When ordered In0.8Ga0.2N in Imm2 is calculated with PBEsol, the lowest optical-branch frequency at the BZ center (negative for an imaginary mode) is 75.88 cm-1.
When MoCuAl2 in P4/mmm is calculated with SevenNet-l3i5 (machine-learned potential), the lowest optical-branch frequency at the BZ center (negative for an imaginary mode) is 140.4 cm-1.
When TaTiMo3 in I4mm is calculated with EAM (force field), the lowest optical-branch frequency at the BZ center (negative for an imaginary mode) is 111.0 cm-1.
We ran rev-vdW-DF2 on SrIr2As2 in I4/mmm and found that its lowest optical-branch frequency at the BZ center (negative for an imaginary mode) is 86.34 cm-1.